Task: estimate the DFT-r2SCAN result for interstitial Hf in Al3Hf (I4/mmm) (D022 structure) (remark: not checked against measurements; its lowest form is Hf on Al's site plus Al interstitial; a lower path may exist).
Answer: pressure derivative of the migration enthalpy, ∂Hm/∂p, for jumps within the basal plane 4.3 Å^3, harmonic TST attempt frequency (Vineyard) for basal-plane hops 1.6 THz and unstable-mode frequency (magnitude) at the saddle point for a jump in the ab plane 1.5 THz